Simulation summary

* vacuum-separated ZrO<sub>2</sub> (011) slab containing 6 cation planes and constructed from the non-centrosymmetric orthorhombic structure (space group Pca2_1), P along c, 1 F⁻ adsorbed on the P+ surface and 1 F substituting for O on the P− surface per 38 Å²: PBEsol on r²SCAN+rVV10 geometries (remark: not checked against measurements; the bare film is only metastable) reaction energy per pair of surface charges added to the bare film, consuming HF and releasing H<sub>2</sub>O (negative = favorable) -3.846 eV
* hexagonal La<sub>2</sub>O<sub>3</sub>, Mn substituting for La (MnLa), charge -1, spin 5/2, about C3v symmetry, nucleus: La with 7 O at 2.35 to 2.81 Å, 5.52 Å from the atom with the most spin: DD-PBE0 on HSE06 geometries (remark: hardly checked against measurements for such a metal; the isotropic part lacks core polarization) isotropic hyperfine constant a<sub>iso</sub> of ¹³⁹La 0.57 MHz, anisotropic ¹³⁹La hyperfine coupling constant b (A∥ = a + 2b) 0.18 MHz
* non-crystalline In–Ga–Zn oxide with [In]:[Ga]:[Zn] = 2:1:2, In atom (neighbours O at 2.04, 2.06, 2.18, 2.19 and 2.22 Å; nearest metal Zn at 3.12 Å; 2.68 Å from the defect) at interstitial H (charge +1; as a hydroxyl; nearest metals Zn at 2.5 Å, In at 2.7 Å, Zn at 2.7 Å, In at 2.8 Å and In at 3.5 Å): HSE06 on r²SCAN geometries (remark: such values missed their lab check, which had only other elements; a learned potential made the glass; includes a lasting rearrangement of the glass) ¹¹⁵In quadrupolar coupling constant C_Q -236 MHz, electric field gradient asymmetry parameter 0.28
* beta-Ga2O3 [C2/m], Mo on Ga's site, on the Ga site with 6 O neighbours at a mean 2.00 Å, net spin 1 μB at charge +2 and 2 μB at charge +1: DFT-HSE06 (remark: from an extrapolated curve; such barriers missed their lab check, and real ones can be far lower) E<sub>b</sub>,n (classical, CC diagram, q = +2 before capture) 0.34 eV
* ordered Hf<sub>0.5</sub>Zr<sub>0.5</sub>O<sub>2</sub> [P-1, triclinic], Se substituting for O (SeO), chemically ordered alloy, 2i lattice site, neighbour shell of 1 Hf, 2 Zr and 1 O with mean radius 2.20 Å: r²SCAN with HSE06 band edges (remark: a further charge may be stable) most positive thermodynamically stable charge state 6 e, lowest stable charge state 0.00 e
* single chromium adatom on a bare TiC(100) surface: transition-state theory on RPBE with r²SCAN+rVV10's prefactor (remark: the same calculation in r2SCAN+rVV10 missed its lab check on barriers) adatom hop rate per path along the easy diffusion direction at 25 °C 1.5e+09 s⁻¹, adatom hop rate per path along the easy diffusion direction at 100 °C 5.1e+09 s⁻¹, adatom hop rate per path along the easy diffusion direction at 250 °C 2e+10 s⁻¹
* gaseous Ni(Me-amd)2, Me-amd: N,N'-dimethylacetamidinate: ωB97M-V//ωB97X-D3(BJ) multiplicity of the most stable spin state 1
* amorphous In-Ga-Zn oxide (In:Ga:Zn = 1:4:1), H atom (of a hydroxyl; nearest O at 0.999 and 1.68 Å; its O has Ga at 1.93 Å (which has 5 O), Zn at 1.99 Å (3 O), In at 2.45 Å (5 O)) at interstitial H (charge -1; as a hydroxyl; nearest metals Ga at 2.4 Å, Zn at 2.5 Å, Ga at 2.8 Å, In at 2.8 Å and Zn at 3.0 Å): DFT-r2SCAN (remark: such values missed their lab check, which had only other elements; a learned potential made the glass; metals trap two of the electrons, and in HSE06 such forms are almost never as stable as charge +1) ²H quadrupole coupling constant C_Q 0.197 MHz, electric field gradient asymmetry parameter 0.07
* amorphous Ga-Zn-O with Ga:Zn = 2:1, O atom (neighbours Ga at 1.85 Å (which has 4 O), Ga at 1.86 Å (4 O), Zn at 1.99 Å (4 O)), defect-free, melt-quenched sample 8: LAK ΔSCF on r²SCAN geometries (remark: not checked against measurements; a learned potential made the glass) O 1s core-level shift (CLS) from the mean O binding energy in the pristine film 0.11 eV
* α-Al2O3 [R-3c], Te on O's site, net spin 1 μB at charge -1 and 0 μB at charge -2: DFT-HSE06 (remark: one charge is never the lowest (negative U); such barriers missed their lab check, and real ones can be far lower) E<sub>b</sub>,n (classical, CC diagram, q = -1 before capture) 0.23 eV
* single Ir interstitial in amorphous sp² BN, charge +2 e, most stable site in each amorphous cell, cell-averaged: DFT-r2SCAN (remark: this method missed its lab check; the glass is a bond-switching model; an electronic state is unsure) nearest-neighbour distance from Ir 1.97 angstrom
* bare GaN(10-10), surface Ga atom (bonded to 3 N, and to C of the adsorbate; 0.2 Å above the adsorbate-free surface's top heavy atom) beside reacted AlMe2Cl (split into CH3AlCl (on Ga and N) and CH3 (on Ga)), coverage 1.01 per nm²: r²SCAN ΔSCF on r²SCAN+rVV10 geometries (remark: its lab check passed, but had no case like this; other products may be lower) Ga 2p3/2 relative binding energy (substrate line set to zero) 0.03 eV, Ga 2p3/2 initial-state shift vs. the substrate line -0.10 eV, core-hole screening contribution to the Ga 2p3/2 BE shift relative to the substrate signal 0.13 eV